Simulation summary

Y4MgCdGe4 (P4/mbm); DFT-r2SCAN; mean energy of a set of vacancies 1.64 eV
CoSi4 (I4/mmm, No. 139); DFT-r2SCAN; mean energy of a set of vacancies 1.40 eV
UCr2Al20 (Fd-3m, No. 227); DFT-r2SCAN; mean energy of a set of vacancies 0.71 eV
TiWTc2 (Fm-3m); DFT-r2SCAN; mean energy of a set of vacancies 3.18 eV